DFT results

## acetylacetone (enol) adsorbed on hydroxylated monoclinic HfO2(-111), with 2.3 terminal OH, 2.3 bridging OH and 2.3 H2O per nm², adsorbed without dissociation, 0.76/nm²
r2SCAN+rVV10 results
remark: at best metastable, as a reacted form is lower in r2SCAN+rVV10
Q_Bader(adsorbate), net: 0.04 e
adsorption-induced vacuum level shift: -1.09 eV

## cyclo[CCHCHCHCHCH] adsorbed on Mo(321) precovered with 7.2 C per nm², 1.11 nm² cell
rev-vdW-DF2 results
remark: the surface itself rearranges; the layer rearranges into a higher form than its reference, and a lower one may exist
adsorbate net charge from Bader charge analysis: -1.31 e
adsorbate-induced work function change: -0.54 eV
largest harmonic frequency of the adsorbed species: 3079 cm⁻¹

## CO on Ir(111) with 4.8 preadsorbed CH3C per nm², slab cell with a surface area of 1.03 nm²
rev-vdW-DF2 results
adsorbate net charge from Bader charge analysis: -0.19 e
adsorbate-induced work function change: 0.17 eV
largest harmonic frequency of the adsorbed species: 1958 cm⁻¹

## CoCl on Co/Si-terminated CoSi2(110)
rev-vdW-DF2 results
adsorbate net charge from Bader charge analysis: -0.59 e
adsorption-induced work function change at a coverage of one adsorbate per 1.21 nm²: 0.05 eV
largest harmonic frequency of the adsorbed species: 245 cm⁻¹

## Al(C2H5)3 adsorbate on the NiAl(110) slab with mixed Al–Ni termination and a pre-existing adlayer of 4.3 CO units per nm², slab cell with a surface area of 0.94 nm²
rev-vdW-DF2 results
remark: it may split as it lands
adsorbate net charge from Bader charge analysis: 0.24 e
adsorbate-induced work function change: -0.43 eV
largest harmonic frequency of the adsorbed species: 3002 cm⁻¹

## RuO(CH2CHCHCH2)* on Ru(0001)
rev-vdW-DF2 results
adsorbate net charge from Bader charge analysis: -0.70 e
adsorption-induced work function change at a coverage of one adsorbate per 1.02 nm²: -0.69 eV
largest harmonic frequency of the adsorbed species: 3054 cm⁻¹

## atomic Cl adsorbed on fluorinated bixbyite In2O3(111), with 10.1 F per nm², areal density of adsorbates: 0.56 nm⁻²
r2SCAN+rVV10 results
remark: distant slab atoms move, so it may depend on the cell's size; one of several forms of this termination
Q_Bader(adsorbate), net: -0.32 e
adsorption-induced vacuum level shift: -0.15 eV
size of the Hirshfeld-partitioned spin moment on the adsorbed species: 0.42 μB

## Ru/Si-terminated CsCl-structured RuSi(110) with adsorbed cyclo[CH(SiCl)CHCHCHCH]
rev-vdW-DF2 results
adsorbate net charge from Bader charge analysis: -0.02 e
adsorption-induced work function change at a coverage of one adsorbate per 0.97 nm²: -0.49 eV
largest harmonic frequency of the adsorbed species: 3102 cm⁻¹

## CH on Al/Sc-terminated Al3Sc(111)
rev-vdW-DF2 results
adsorbate net charge from Bader charge analysis: -2.04 e
adsorption-induced work function change at a coverage of one adsorbate per 1.16 nm²: -0.23 eV
largest harmonic frequency of the adsorbed species: 2923 cm⁻¹

## GeCl4 on an initially clean (100) surface of TiN, adsorbed without dissociation, 0.86/nm²
r2SCAN+rVV10 results
remark: partly dissociated, with a bond stretched by over 18%
Q_Bader(adsorbate), net: -1.49 e
work function shift upon adsorption: 1.25 eV

## Cp adsorbed on Al-terminated Al3Ti(110)
rev-vdW-DF2 results
adsorbate net charge from Bader charge analysis: -0.75 e
adsorption-induced work function change at a coverage of one adsorbate per 1.4 nm²: -0.07 eV
largest harmonic frequency of the adsorbed species: 3136 cm⁻¹

## SiCl4 adsorbate on non-crystalline InGaZnO4 with an areal density of 6.9 OH groups per nm², adsorbed without dissociation, 0.86/nm²
r2SCAN+rVV10 results
remark: one small patch, and a learned potential made the glass; the surface is metastable, as it has a lower form; at best metastable, as a reacted form is lower in r2SCAN+rVV10
Q_Bader(adsorbate), net: 0.07 e
adsorption-induced vacuum level shift: 0.73 eV